Computed values

| Formula | Symmetry | System | Theory | Remark | r_min(C–O), charge state q = +2 [Å] | Distance of the C atom from the lattice site, charge +2 [Å] | r_min(C–O), charge state q = 0 [Å] | Distance of the C atom from the lattice site, charge 0 [Å] |
|---|---|---|---|---|---|---|---|---|
| ordered Mg0.5Zn0.5O | Pmc21 | C at the Mg position, an ordered alloy | HSE06 | this charge state isn't settled | 1.42 | 0.04 | 1.29 | 1.46 |